First-principles data

According to HSE06-D3(BJ)//r2SCAN+rVV10, the etch step (*O)SiF3 + HF(g) + HF(g) → *OH + HF(g) + SiF4(g) (HF breaking the last Si-O back bond, with a second HF as the proton's relay; once the site has reacted with 2 HF) on amorphous SiO2 with 4.1 F per nm² (at the Si that starts bonded to F at 1.56, F at 1.57, F at 1.57 and O at 1.60 Å, whose 1.60 Å bond breaks, 1.45 nm² cell) (remark: one edge is a state of the slab's back; one patch of a glass that a learned potential made; one site of one small amorphous model; the surface is metastable, as it has a lower form) has a calculated energy gap Eg of the thin slab with its surface states prior to the reaction of 7.71 eV, a HOMO level of the slab before the etch step (E_vac = 0) of -9.67 eV, a pre-reaction lowest unoccupied energy level of the slab with respect to vacuum of -1.96 eV, a calculated Eg of the thin slab at the TS, surface states included of 7.68 eV, a calculated gap between the highest occupied and lowest unoccupied levels of the thin slab, surface states included, after the step and loss of any gaseous product of 7.60 eV and a vacuum-aligned highest occupied level of the product slab, free of gaseous products of -9.43 eV.
At the r2SCAN+rVV10 level, the etch step Cl2(g) → Cl (held as an anion, near the surface but with no covalent bond to it) + Cl (on the site's neighbour Si and the site's own Si), with the surface's Si-Si (the named bond) parted (the first reaction of Cl2 near the Si-Si back bond of (*Ge)(*Si)SiCl2; once the site has reacted with 1 Cl2; Ge in place of one of the site's Si neighbours) on Si(100)-(2×1), with one Cl on each dimer atom (1.18 nm² cell) (remark: includes the strain of a crowded layer; its k-points omit Γ, so the gap may be too wide) shows a calculated energy gap Eg of the thin slab with its surface states prior to the reaction of 1.49 eV, a calculated Eg of the thin slab at the TS, surface states included of 0.84 eV and a calculated Eg of the thin slab with adsorbed products, surface states included of 1.10 eV.
According to r2SCAN+rVV10, the reaction Ga-N-H* + AlCl3 → Ga-N-AlCl2* + HCl (next cycle's ligand exchange; following N-H* + GaMe3 → N-GaMe2* + CH4 and then N-GaMe2* + NH3 → N-GaMe(NH2)* + CH4 and then N-GaMe(NH2)* + NH3 → N-Ga(NH2)2* + CH4; the grafted Ga is bonded to one N and one NH2 of the surface) on β-Si3N4(0001) with NH2 at 6.0 × 10¹⁴ cm⁻² and NH at 6.0 × 10¹⁴ cm⁻² (slab area 1.50 nm² per cell) has a calculated initial band gap Eg of the thin slab with its surface states of 3.76 eV.